## WSi2 (space group I4/mmm), C11b structure, in shear on (013) along [100], other stresses relaxed
r2SCAN results
Cauchy shear stress τ under 19% shear deformation: 30.3 GPa
Cauchy shear stress τ under 21% shear deformation: 29.6 GPa
Cauchy shear stress τ under 24.5% shear deformation: 22.9 GPa

## gaseous Hguan⁺, doublet, cation of: N,N'-diisopropyl-N'',N''-dimethylguanidine
ωB97X-D3(BJ) results
lowest CH3 Hirshfeld group charge: 0.06 e
Hirshfeld charge of the most positive CH3 group: 0.20 e
lowest CH Hirshfeld group charge: 0.09 e
Hirshfeld charge of the most positive CH group: 0.10 e
least positive Hirshfeld partial charge on a single nitrogen atom bearing no hydrogen: -0.07 e
highest Hirshfeld atomic charge of any N without N–H bonds: -0.05 e

## bare Ir(111), surface Ir atom (bonded to H and 9 Ir; 0.1 Å above the adsorbate-free surface's top heavy atom) beside the adsorbed product of the step GeH4 → GeH3* + H*, coverage 0.98 per nm²
RPBE ΔSCF on r2SCAN+rVV10 geometries results
remark: its lab check passed, but had no case like this; the product may have lower forms
BE(Ir 4f7/2) relative to the Fermi edge with single-line experimental calibration: 60.55 eV
ΔBE(Ir 4f7/2) vs. the substrate peak: -0.26 eV

## amorphous HfO2 with 6.7 OH per nm², reaction O-H* + Hf(NMe2)4 → O-Hf(NMe2)3* + HNMe2 (Hf(NMe2)4 = tetrakis(dimethylamido)hafnium) at a full inhibitor layer of hexanethiol (bound by HexSH + OH* → C6H13S* + H2O; 4.2 per nm²), less one molecule per cell,, 1.19 nm² cell, gas at 10 Pa
transition-state theory on ωB97M-V//r2SCAN+rVV10 results
remark: not checked against measurements; an unconfirmed saddle; one patch of a glass that a learned potential made; the separated products may be too high; with estimated vibrations
log10 of the net turnover frequency in s⁻¹ at 150 °C, neglecting competing reactions: -12.0
log10 of the net turnover frequency in s⁻¹ at 250 °C, neglecting competing reactions: -10.8
log10 of the net turnover frequency in s⁻¹ at 350 °C, neglecting competing reactions: -10.0

## isolated neutral H–Na atom pair, Φ = V/V_C, with V_C the bare-nucleus Coulomb repulsion, lowest electronic state found
scalar-relativistic r2SCAN results
remark: not checked against measurements
screening function at an interatomic distance of 1.2 Å: 0.00672
screening function at an interatomic distance of 1.3 Å: -0.000857
screening function at an interatomic distance of 1.4 Å: -0.00708

## NH3* dissociation into NH2* + H* on the Rh(111) surface at an acac coverage of 1.9 nm⁻², 1.57 nm² cell, acac: acetylacetonate
rev-vdW-DF2 results
remark: this method missed its lab check on clean surfaces' barriers; the clean surface's cell may differ in width
difference in gas-referenced transition-state energy between the covered and clean surfaces (covered − clean): -0.01 eV

## a free-standing (-101) film of 8 cation layers cut from monoclinic (P21/c) Hf0.5Zr0.5O2, Hf and Zr in alternate planes, 2×1 cell, bare
one-shot HSE06 on r2SCAN+rVV10 orbitals and geometries results
remark: this method missed its lab check; the k-mesh can miss a band edge
bulk-referenced ionization potential (average of the two surfaces): 7.44 eV

## isolated neutral Ni–Nb atom pair, lowest potential curve found, separated-atom asymptote set to zero
scalar-relativistic r2SCAN results
remark: not checked against measurements
interatomic potential at 0.6 Å: 1004.4 eV
interatomic potential at 0.7 Å: 539.3 eV
interatomic potential at 0.8 Å: 301.1 eV
interatomic potential at 0.9 Å: 175.2 eV
interatomic potential at 1 Å: 104.6 eV
interatomic potential at 1.1 Å: 62.53 eV

## Hf0.5Zr0.5O2 + 6.25 at.% Ge (cation basis), orthorhombic Pbca, antipolar, 0% biaxial strain relative to the polar phase's (111) plane, lowest-energy orientation for this phase, one Hf15Zr15Ge2O64 SQS cell
r2SCAN results
remark: not checked against measurements
calculated energy gap (counting any defect levels): 3.91 eV

## reaction SiH2Cl2* → SiH2Cl* + Cl* on Co/Si-terminated CoSi(100) precovered with 8.5 Cl per nm², surface cell area 1.17 nm²
optB88-vdW//rev-vdW-DF2 results
remark: the same calculation in rev-vdW-DF2 missed its lab check on clean surfaces' barriers; the surface itself rearranges; the layer rearranges into a higher form than its reference, and a lower one may exist
reverse barrier referenced to the products adsorbed separately: 1.46 eV

## aqueous-phase process H3PO4 + Si(OH)(SiH3)3 → H2O + Si(SiH3)3(OP(O)(OH)2), un-ionized molecules at 1 M in pure water, without explicit solvation
ωB97M-V/C-PCM//B3LYP-D4 results
remark: checked against only a few measurements
change in Gibbs energy on reaction at 25 °C: 2.3 kJ/mol

## zinc blende cadmium sulphide, Na replacing Cd
r2SCAN results
number of unpaired electrons in the +1 charge state: 0.0
number of unpaired electrons in the 0 charge state: 1
number of unpaired electrons in the -1 charge state: 0.0

## amorphous In-Ga-Zn-O (In:Ga:Zn = 3:1:1), In atom (bonded to 5 O; 3.89 Å from the defect) at interstitial H (charge -1; as H on metal; nearest metals Ga at 1.6 Å, Ga at 2.1 Å, Ga at 3.1 Å, In at 3.2 Å and In at 3.2 Å)
LAK on r2SCAN geometries results
remark: such values missed their lab check, which had only other elements; a learned potential made the glass; usually not the lowest form at this charge
quadrupole coupling constant C_Q of ¹¹⁵In: 177 MHz

## electron-impact ion-pair formation from gas-phase ZnFBr giving ZnF⁺ and Br⁻
r2SCAN-D4//ωB97X-D3(BJ) results
remark: not checked against measurements
thermochemical threshold at 0 K: 10.18 eV

## the gas-phase dissociative ionization e⁻ + HfHF → HfH⁺ + F + 2 e⁻
B2GP-PLYP-D3(BJ)//ωB97X-D3(BJ) results
remark: not checked against measurements
thermochemical threshold at 0 K: 13.52 eV

## gas-phase electron-impact dissociative ionization e + HCHO → HCO⁺ + H + 2e
CCSD(T)//ωB97X-D3(BJ) results
remark: not checked against measurements
thermochemical threshold at 0 K: 11.85 eV